InAl2MgSr2 in Cm, no. 8 by MACE-MPA-0 (machine-learned potential) → transverse acoustic velocity v_T in polycrystalline form 2.423 km/s, θ_D^el 264.2 K
PtPdLa4Si6 in C2, no. 5 by MACE-MPA-0 (machine-learned potential) → transverse acoustic velocity v_T in polycrystalline form 2.738 km/s, θ_D^el 324.3 K
GaAlCuAgTe4 in I-4, no. 82 by DFT (PBEsol) → transverse acoustic velocity v_T in polycrystalline form 1.910 km/s, θ_D^el 209.2 K
ordered Sc0.5In0.25Al0.25N in Cmmm, no. 65 by DFT (PBEsol) → transverse acoustic velocity v_T in polycrystalline form 5.120 km/s, θ_D^el 762.5 K
ordered Mg0.2Zn0.8Se0.2Te0.8 in Imm2, no. 44 by DFT (PBEsol) → transverse acoustic velocity v_T in polycrystalline form 1.979 km/s, θ_D^el 217.8 K
Zn2SnSe3S in Cm by PET-OMat-S (machine-learned potential) → transverse acoustic velocity v_T in polycrystalline form 2.029 km/s, θ_D^el 226.3 K
MoSiGe in P3212 by MACE-MPA-0 (machine-learned potential) → transverse acoustic velocity v_T in polycrystalline form 4.073 km/s, θ_D^el 553.4 K
Ni10AuAg in C2/m, no. 12 by EAM (force field) → transverse acoustic velocity v_T in polycrystalline form 2.348 km/s, θ_D^el 342.3 K
Sc2LaBiO6 in Cc by DFT (r2SCAN) → transverse acoustic velocity v_T in polycrystalline form 3.207 km/s, θ_D^el 444.3 K
PtCs2S2 in Immm, no. 71 by DFT (PBEsol) → transverse acoustic velocity v_T in polycrystalline form 1.673 km/s, θ_D^el 183.3 K
Ra4SO3 in C2/m, no. 12 by PET-MAD-S 1.6+D3(BJ) (machine-learned potential) → transverse acoustic velocity v_T in polycrystalline form 1.537 km/s, θ_D^el 170.3 K
YCaKF6 in P-6, no. 174 by DFT (r2SCAN) → transverse acoustic velocity v_T in polycrystalline form 3.202 km/s, θ_D^el 450.4 K